According to r2SCAN, a neutral Te-on-Se antisite (site 2 of 3) in trigonal Mo₄SSe₃Te₄ [P3m1, no. 156] (48-atom supercell, elemental reference states) (remark: doubtful: it includes the strain energy of another functional's geometry) has a defect formation energy of 0.66 eV.

At the PBEsol level, a neutral Pd monovacancy (site 2 of 2) in orthorhombic PtPd₃Ni₂Si₃ [Amm2, no. 38] (36-atom supercell, elemental reference states) shows a defect formation energy of 1.81 eV.

According to LDA, neutral N in an interstitial position in cubic Cs₂CuF₆ [Fm3̄m, no. 225] (36-atom supercell, elemental reference states) (remark: doubtful: it includes the strain energy of another functional's geometry) has a defect formation energy of -0.10 eV.

According to r2SCAN+rVV10, a neutral Ge monovacancy in monoclinic GeSiN₂O [Cm, no. 8] (30-atom supercell, elemental reference states) (remark: doubtful: it includes the strain energy of another functional's geometry) has a defect formation energy of 10.10 eV.

At the r2SCAN level, a neutral N monovacancy in cubic AlN [F4̄3m, no. 216] (Al-rich limit, 54-atom supercell) (remark: doubtful: it includes the strain energy of another functional's geometry) shows a defect formation energy of 3.35 eV.

According to MACE-MPA-0 (machine-learned potential), a neutral Si monovacancy (next to 3 Nb, 9 Si and 2 Zr) in orthorhombic ZrNb₂TaSi₈ [C222, no. 21] (36-atom supercell, elemental reference states) has a defect formation energy of 1.64 eV.

According to PET-OMat-S (machine-learned potential), the neutral W self-interstitial in hexagonal ordered W₀.₂₅Mo₀.₇₅S₂ [P6̄m2, no. 187] (48-atom supercell, elemental reference states) (remark: doubtful: it includes the strain energy of another functional's geometry) has a defect formation energy of 4.83 eV.

At the PET-MAD-S 1.6 (machine-learned potential) level, a neutral N monovacancy (next to 3 Ta and 1 W) in trigonal TaWN₂ [P3m1, no. 156] (+0.8% biaxial (0001) strain, 32-atom supercell, elemental reference states) shows a defect formation energy of 2.18 eV.

At the PBEsol level, a neutral Si monovacancy (site 2 of 2) in tetragonal ZrSi₅N₈ [I4̄, no. 82] (28-atom supercell, elemental reference states) (remark: doubtful: it includes the strain energy of another functional's geometry) shows a defect formation energy of 8.08 eV.

According to MACE-MPA-0+D3(BJ) (machine-learned potential), a neutral H interstitial in Sn2GeSiO8 [Cmmm] (24-atom cell, from the pure elements) has a defect formation energy of 0.13 eV.

At the PET-OMat-S (machine-learned potential) level, a neutral Nb vacancy (site 1 of 2) in Nb3WSi8 [Immm] (36-atom cell, from the pure elements) shows a defect formation energy of 4.37 eV.

At the r2SCAN level, a neutral N vacancy (site 1 of 4) in Hf3Nb5N8 [Pmm2] (32-atom cell, from the pure elements) (remark: doubtful: it includes the strain energy of another functional's geometry) shows a defect formation energy of 3.27 eV.

According to PBEsol, a neutral W monovacancy (site 4 of 4) in monoclinic ordered WGe₀.₇₅Si₁.₂₅ [Pm, no. 6] (24-atom supercell, elemental reference states) has a defect formation energy of 2.32 eV.

At the PBE level, a neutral Sb-on-Mn antisite in MnPtSb [F-43m] (24-atom cell, from the pure elements) shows a defect formation energy of 0.79 eV.

According to PET-OMat-S (machine-learned potential), a neutral Al-on-P antisite in trigonal InAlPSb [P3m1, no. 156] (36-atom supercell, elemental reference states) has a defect formation energy of 2.40 eV.

According to PET-OMat-S (machine-learned potential), a neutral C vacancy (next to 3 Hf and 1 Si) in HfSiC2 [R3m] (28-atom cell, from the pure elements) has a defect formation energy of 0.80 eV.